Simulation summary

- Au₂In₃Cu₂ [C2/m]: PET-MAD-S 1.6 (machine-learned potential) G_VRH 23.80 GPa, Hill-averaged Young's modulus 65.39 GPa, Hill-averaged Poisson ratio 0.374, longitudinal wave speed cL in a polycrystal 3.253 km s⁻¹, speed of sound (shear waves, polycrystal) 1.461 km s⁻¹, elastic Debye temperature θD 185.8 K